Calculated properties

Within r2SCAN, a Zn atom (bonded to 4 O; to 5 O without the defect; 2.31 Å from the defect) at an O vacancy (charge 0; the missing O was bonded to 2 Ga and 1 Zn; nearest metals Ga at 1.3 Å, Ga at 1.7 Å, Zn at 2.3 Å, Ga at 3.1 Å and Zn at 3.1 Å) in amorphous In-Ga-Zn-O (In:Ga:Zn = 1:3:6) (remark: such values missed their lab check; a learned potential made the glass) is found to have a C_Q(⁶⁷Zn) of 22.8 MHz and an EFG tensor asymmetry of 0.51.
A Zn atom (bonded to 3 O; 3.13 Å from the defect) at an O vacancy (charge +2; the missing O was bonded to 1 Ga and 3 Zn; nearest metals Ga at 2.3 Å, Zn at 2.6 Å, Zn at 3.1 Å, Zn at 3.5 Å and Ga at 3.6 Å) in amorphous InGaZnO₄ with a low mass density of 5.53 g cm⁻³ was studied in LAK on r2SCAN geometries (remark: such values missed their lab check; a learned potential made the glass), where its C_Q(⁶⁷Zn) equals 49.4 MHz.
Within r2SCAN with semicore states, a Zn atom (bonded to 4 O at 1.89 to 2.05 Å) in amorphous In-Ga-Zn-O (In:Ga:Zn = 2:2:1) (pristine, quenched model 2) (remark: such values missed their lab check; a learned potential made the glass) is found to have a C_Q(⁶⁷Zn) of -18.2 MHz.
Within HSE06 on r2SCAN geometries, a Zn atom (bonded to 4 O at 1.95 to 2.04 Å) (the higher in coupling of 2 such) in a-In-Zn-O (cation ratio In:Zn = 1:3) (pristine, quenched model 1) (remark: such values missed their lab check; a learned potential made the glass) is found to have a C_Q(⁶⁷Zn) of 45.8 MHz.
A Zn atom (bonded to 4 O at 1.93 to 2.04 Å) in amorphous In-Ga-Zn oxide (In:Ga:Zn = 5:1:6) (defect-free, quenched sample 4) was studied in r2SCAN (remark: such values missed their lab check; a learned potential made the glass), where its C_Q(⁶⁷Zn) equals -19.7 MHz and its EFG tensor asymmetry equals 0.76.
A Zn atom (bonded to 4 O at 1.95 to 2.03 Å) in a-In-Zn-O (cation ratio In:Zn = 1:2) (pristine, quenched model 2) was studied in LAK on r2SCAN geometries (remark: such values missed their lab check; a learned potential made the glass), where its C_Q(⁶⁷Zn) equals 18.3 MHz.
Within HSE06 on r2SCAN geometries, a Zn atom (bonded to 4 O; 3.79 Å from the defect) at interstitial H (charge +1; as a hydroxyl; nearest metals Zn at 2.4 Å, Zn at 2.5 Å, Zn at 2.6 Å, In at 2.8 Å and In at 3.6 Å) in amorphous In-Ga-Zn-O (In:Ga:Zn = 4:2:3) (remark: such values missed their lab check; a learned potential made the glass; includes a lasting rearrangement of the glass) is found to have a C_Q(⁶⁷Zn) of 20.4 MHz.
Within LAK on r2SCAN geometries, a Zn atom (neighbours O at 1.94, 1.94 and 1.95 Å; H at 1.64 Å; nearest metal Zn at 2.97 Å; 1.64 Å from the defect) at interstitial H (charge -1; as H on metal; nearest metals Zn at 1.6 Å, Zn at 1.7 Å, Zn at 2.4 Å, Zn at 2.6 Å and Zn at 3.1 Å) in amorphous In-Zn oxide (In:Zn = 1:5) (remark: such values missed their lab check; a learned potential made the glass; usually not the lowest form at this charge) is found to have a C_Q(⁶⁷Zn) of -8.1 MHz and an EFG tensor asymmetry of 0.36.
A Zn atom (bonded to 4 O; 3.79 Å from the defect) at an O vacancy (charge 0; the missing O was bonded to 1 Ga and 2 Zn; nearest metals Ga at 1.5 Å, Zn at 1.6 Å, Zn at 2.0 Å, Ga at 3.1 Å and Zn at 3.6 Å) in a-Ga-Zn-O (cation ratio Ga:Zn = 1:2) was studied in LAK on r2SCAN geometries (remark: such values missed their lab check; a learned potential made the glass), where its C_Q(⁶⁷Zn) equals 3.3 MHz.
Within r2SCAN, a Zn atom (bonded to 4 O at 1.94 to 2.00 Å) in amorphous In-Zn oxide (In:Zn = 1:1) (defect-free, quenched sample 2) (remark: such values missed their lab check; a learned potential made the glass; the sign means little, as η is near 1) is found to have a C_Q(⁶⁷Zn) of -16.1 MHz and an EFG tensor asymmetry of 0.90.
Within HSE06 on r2SCAN geometries, a Zn atom (bonded to 5 O at 1.99 to 2.18 Å) in amorphous In-Ga-Zn-O (In:Ga:Zn = 2:1:2) (pristine, quenched model 1) (remark: such values missed their lab check; a learned potential made the glass) is found to have a C_Q(⁶⁷Zn) of -10.4 MHz.
A Zn atom (bonded to 4 O; 3.95 Å from the defect) at an O vacancy holding one H (charge -1; as H on metal; the missing O was bonded to 2 Ga and 1 Zn; nearest metals Ga at 1.6 Å, Zn at 2.0 Å, In at 3.0 Å, Zn at 3.2 Å and Zn at 3.4 Å) in amorphous In-Ga-Zn-O (In:Ga:Zn = 1:1:2) was studied in HSE06 on r2SCAN geometries (remark: such values missed their lab check; a learned potential made the glass; it may ionize in a larger cell; metals trap two of the electrons, and in HSE06 such forms are almost never as stable as charge +1; includes a lasting rearrangement of the glass), where its C_Q(⁶⁷Zn) equals -16.3 MHz.
A Zn atom (bonded to 4 O at 1.94 to 2.00 Å) in a-In-Zn-O (cation ratio In:Zn = 2:1) (pristine, quenched model 1) was studied in r2SCAN (remark: such values missed their lab check; a learned potential made the glass; the sign means little, as η is near 1), where its C_Q(⁶⁷Zn) equals -19.5 MHz and its EFG tensor asymmetry equals 0.96.
A Zn atom (bonded to 4 O; 3.50 Å from the defect) at interstitial H (charge -1; as H on metal; nearest metals Zn at 1.7 Å, Zn at 1.7 Å, In at 2.8 Å, Ga at 3.0 Å and Zn at 3.4 Å) in amorphous In-Ga-Zn oxide (In:Ga:Zn = 1:1:4) was studied in r2SCAN (remark: such values missed their lab check; a learned potential made the glass; usually not the lowest form at this charge; the sign means little, as η is near 1), where its C_Q(⁶⁷Zn) equals 21.5 MHz and its EFG tensor asymmetry equals 0.97.
A Zn atom (bonded to 4 O; 3.35 Å from the defect) at an O vacancy holding one H (charge +1; as H on metal; the missing O was bonded to 1 Ga and 2 Zn; nearest metals Ga at 1.9 Å, Zn at 2.0 Å, Zn at 2.8 Å, Zn at 3.0 Å and Zn at 3.3 Å) in amorphous In-Ga-Zn-O (In:Ga:Zn = 2:1:1) was studied in r2SCAN (remark: such values missed their lab check; a learned potential made the glass), where its C_Q(⁶⁷Zn) equals -11.1 MHz and its EFG tensor asymmetry equals 0.59.
A Zn atom (bonded to 4 O at 1.91 to 2.07 Å) in amorphous In-Ga-Zn-O (In:Ga:Zn = 5:1:3) (pristine, quenched model 1) was studied in HSE06 on r2SCAN geometries (remark: such values missed their lab check; a learned potential made the glass), where its C_Q(⁶⁷Zn) equals -24.2 MHz.